| formula | space group | case | functional | result |
|---|---|---|---|---|
| PbSnBi2 | #160 | constrained to the PbSnSb2 lattice | PBE+D3(BJ) | density of states within about 0.2 eV of the Fermi energy 0.496 states/eV per atom; ⟨vF⟩ 4.667 10⁵ m/s |
| Mg2PbAsBr3 | P4/mmm | on the lattice of Mg2PbPBr3 | PBE+D3 | density of states within about 0.2 eV of the Fermi energy 0.136 states/eV per atom |